First-principles data

Compound & Space group & Case & Theory & Result \\
\hline
CdIrF6 & R-3 & - & r2SCAN & mean Bader basin volume (Cd) 14.4 Å³; mean Bader basin volume (Ir) 12.1 Å³; mean Bader basin volume (F) 14.2 Å³ \\
Ir$_2$Mg$_4$La & P4$_2$/mnm, #136 & - & r2SCAN & absorption of a small sphere in water (400 to 700 nm) 16 μm²/μm³; absorption of a small sphere in water (700 to 1350 nm) 4.6 μm²/μm³ \\
VPuCsS$_4$ & P2$_1$/m, #11 & - & r2SCAN+rVV10 & site moments (Pu) 4.76 μB; site moments (V) 0.89 μB \\
Sb$_3$O$_7$ & Imma, #74 & - & r2SCAN & states at the Fermi level 0.055 per eV per atom \\
RhTaGe & F$\bar{4}$3m, #216 & - & HSE06 & calculated band gap 1.73 eV \\
UCeSr$_2$O$_6$ & P2$_1$/c, #14 & - & r2SCAN+U & net moment 0.00 μB/atom \\
InPbAg$_2$Cl$_8$ & P2/m, #10 & - & HSE06 & calculated gap of one spin 3.36 eV \\
Y$_6$GeSi$_2$Se$_3$ & C2/m, #12 & - & r2SCAN & reflectance (450 nm) 32 %; reflectance (550 nm) 34 %; reflectance (633 nm) 38 %; reflectance (650 nm) 38 % \\
Y3ScRu4 & P4/mmm & - & r2SCAN & bulk modulus 125 GPa \\
AuAg$_5$ & P4/mmm, #123 & - & r2SCAN & interband ε2 (3 eV) 1.6; interband ε2 (5 eV) 4.2 \\
IrCrSbO$_6$ & P4$_2$nm, #102 & Mössbauer signal from 121Sb nuclei & r2SCAN & isomer shift against InSb (Sb) 6.87 mm/s; quadrupole coupling (Sb) -2.94 mm/s; field gradient Vzz (Sb) 6.72 ×10²¹ V/m²; field gradient's asymmetry (Sb) 0.20 \\
Ga$_2$MnSe$_4$ & I$\bar{4}$2m, #121 & - & r2SCAN & band centre from the valence band top (filled shells, Se 4p) -2.64 eV \\
tetragonal ScPaTi₂O₈ & I4̄ & - & r2SCAN + SOC & r2SCAN gap with the coupling 3.05 eV \\
CuIrRh$_{14}$ & Amm2, #38 & - & r2SCAN & mean Bader basin volume (Rh) 13.8 Å³; mean Bader basin volume (Ir) 15.6 Å³; mean Bader basin volume (Cu) 10.2 Å³ \\
Ba2Mg12Pt7 & P-6 & - & r2SCAN & states at the Fermi level per eV per atom of its element (Ba 5d) 0.56; states at the Fermi level per eV per atom of its element (Pt 5d) 0.11 \\
FrPb2F5 & I4/mmm & - & HSE06 & calculated least direct gap 4.73 eV; calculated band gap with spin-orbit coupling 4.19 eV; calculated least direct gap with spin-orbit coupling 4.19 eV \\